r²SCAN+rVV10 predicts that a surface O atom (bonded to H and 2 Ti; 0.8 Å below the adsorbate-free surface's top heavy atom) beside intact adsorbed EtCOOH on hydroxylated anatase TiO2(001), with 4.7 terminal OH per nm² (coverage 0.78 per nm²) (remark: the real surface's full reconstruction is left out) has a bond length d(O-H) of 0.97 Å, a length of the shortest oxygen–titanium bond of 1.92 Å and a longest O–Ti bond of 2.58 Å.
r²SCAN+rVV10 gives a surface O atom (bonded to H and 2 Al, and to Hf of the adsorbate; donating an H bond to O; 1.3 Å below the adsorbate-free surface's top heavy atom) beside intact adsorbed Hf(OtBu)4 on a-Al$_2$O$_3$ (7.2 OH/nm²) (coverage 0.45 × 10¹⁴ cm⁻²) (remark: one small patch, and a learned potential made the glass; the surface is metastable, as it has a lower form; partly dissociated, with a bond stretched by over 18%; a bond of the surface opens) a bond length d(O-H) of 0.99 Å, a length of the shortest oxygen–aluminum bond of 1.89 Å, a longest O–Al bond of 1.93 Å, an O–Hf bond length to the adsorbate of 2.60 Å and a H-bond distance between its own H and the accepting O atom of 1.89 Å.
r²SCAN+rVV10 gives a surface O atom (bonded to H and 2 Hf, and to W of the adsorbate; donating an H bond to O; 0.5 Å below the adsorbate-free surface's top heavy atom) beside the adsorbed product of the step W(CO)6 → W(CO)5* + CO on hydroxylated monoclinic HfO$_2$ ($\bar{1}$11) facet with 2.3 terminal OH and 2.3 μ-OH groups per nm² (coverage 0.76 × 10¹⁴ cm⁻²) (remark: the product may have lower forms) a bond length d(O-H) of 1.02 Å, a length of the shortest oxygen–hafnium bond of 2.25 Å, a longest O–Hf bond of 2.27 Å, an O–W bond length to the adsorbate of 2.32 Å and a H-bond distance between its own H and the accepting O atom of 1.58 Å.
r²SCAN+rVV10 predicts that an O atom (bonded to H and C, and to Mg of the surface; donating an H bond to O) of intact adsorbed iPrOH on pristine MgO (100) facet (coverage 0.71 × 10¹⁴ cm⁻²) has a bond length d(O-H) of 0.99 Å, a bond length d(O-C) of 1.44 Å, a bond length between adsorbate O and surface Mg of 2.18 Å, a H-bond distance between its own H and the accepting O atom of 1.75 Å and a perpendicular height above the outermost heavy atom of the adsorbate-free substrate of 2.1 Å.
r²SCAN+rVV10 gives a surface O atom (bonded to H and Zn, and to Al of the adsorbate; donating an H bond to O; 0.6 Å above the adsorbate-free surface's top heavy atom) beside reacted AlEt3 (split into C4H10Al (on O) and C2H5 (on Zn)) on hydroxylated wurtzite ZnO(0001) surface with 5.6 OH per nm² in bridge sites (coverage 0.92 × 10¹⁴ cm⁻²) (remark: the slab has an unscreened polarization field; other products may be lower) a bond length d(O-H) of 1.00 Å, a bond length d(O-Zn) of 1.98 Å, an O–Al bond length to the adsorbate of 1.77 Å and a H-bond distance between its own H and the accepting O atom of 1.66 Å.
r²SCAN+rVV10 predicts that a surface O atom (bonded to H and Si, and to Ti of the adsorbate; level with the adsorbate-free surface's top heavy atom) beside intact adsorbed Ti(OMe)4 on Si(100)-(2×1) with every dimer capped by one OH and one H, the OH groups aligned on one side of the row (coverage 0.85 × 10¹⁴ cm⁻²) (remark: the surface is metastable, as it has a lower form; at best metastable, as a reacted form is lower) has a bond length d(O-H) of 0.97 Å, a bond length d(O-Si) of 1.69 Å and an O–Ti bond length to the adsorbate of 2.30 Å.
r²SCAN+rVV10 gives a surface O atom (bonded to H and In, and to Al of the adsorbate; level with the adsorbate-free surface's top heavy atom) beside the adsorbed product of the step O-H* + O-AlEt2* → (O)2AlEt* + C2H6 (earlier: AlEt3 monomer binds at O-H and loses Et as C2H6) on a-InGaZnO$_4$ (6.9 OH/nm²) (coverage 0.86 × 10¹⁴ cm⁻²) (remark: one small patch, and a learned potential made the glass; the surface is metastable, as it has a lower form; the product may have lower forms) a bond length d(O-H) of 0.96 Å, a bond length d(O-In) of 2.26 Å and an O–Al bond length to the adsorbate of 1.84 Å.
r²SCAN+rVV10 gives an O atom (in C2H6InO3; bonded to H and O; donating an H bond to O) of the adsorbed product of the step O-InMe2* + O3 → O-InMe(CH2-OOOH)* (earlier: InMe3 binds at O-H and loses Me as CH4) on bixbyite-phase In$_2$O$_3$(111) after hydroxylation, with 3.4 OH/nm² in bridging positions (coverage 0.56 × 10¹⁴ cm⁻²) (remark: the product may have lower forms) a bond length d(O-H) of 1.03 Å, a length of the O–O bond of 1.44 Å, a H-bond distance between its own H and the accepting O atom of 1.51 Å and a perpendicular height above the outermost heavy atom of the adsorbate-free substrate of 0.6 Å.
r²SCAN+rVV10 predicts that a surface O atom (bonded to H and Ga, and to Zr of the adsorbate; 0.2 Å below the adsorbate-free surface's top heavy atom; one of 2 alike) beside the adsorbed product of the step O-H* + ZrCl4 → O-ZrCl3* + HCl on OH-terminated β-Ga$_2$O$_3$(010) with 5.8 terminal and 5.8 bridging hydroxyls per nm² (coverage 0.73 × 10¹⁴ cm⁻²) (remark: the product may have lower forms) has a bond length d(O-H) of 0.96 Å, a bond length d(O-Ga) of 1.92 Å and an O–Zr bond length to the adsorbate of 2.15 Å.
r²SCAN+rVV10 gives an O atom (in C8H21HfO4; bonded to H, C and Hf) of reacted Hf(OEt)4 (turned into C8H21HfO4 (with H from the slab, on Ru)) on Ru(0001) slab with H adatoms in threefold fcc sites at full monolayer coverage (coverage 0.63 × 10¹⁴ cm⁻²) (remark: other products may be lower) a bond length d(O-H) of 0.97 Å, a bond length d(O-C) of 1.45 Å, a bond length d(O-Hf) of 2.33 Å and a perpendicular height above the outermost heavy atom of the adsorbate-free substrate of 2.9 Å.
r²SCAN+rVV10 predicts that a surface O atom (bonded to H and Si, and to In of the adsorbate; donating an H bond to N; level with the adsorbate-free surface's top heavy atom) beside intact adsorbed InMe3 on (0001) surface of β-Si$_3$N$_4$ with OH and NH coverages of 6.0 and 6.0 nm⁻² (coverage 0.67 × 10¹⁴ cm⁻²) (remark: the surface is metastable, as it has a lower form) has a bond length d(O-H) of 0.99 Å, a bond length d(O-Si) of 1.65 Å, an O–In bond length to the adsorbate of 2.40 Å and a H-bond distance between its own H and the accepting N atom of 1.78 Å.
r²SCAN+rVV10 gives a surface O atom (bonded to H, and to Hf of the adsorbate; donating an H bond to Cl; level with the adsorbate-free surface's top heavy atom) beside reacted HfCl4 (split into Cl3HHfO (with OH from the slab, on O) and Cl (on Ge)) on Ge(100)-(2×1), with one OH and one H on each dimer, and every OH on the same side of the row (coverage 0.78 per nm²) (remark: other products may be lower) a bond length d(O-H) of 0.97 Å, an O–Hf bond length to the adsorbate of 1.91 Å and a H-bond distance between its own H and the accepting Cl atom of 2.26 Å.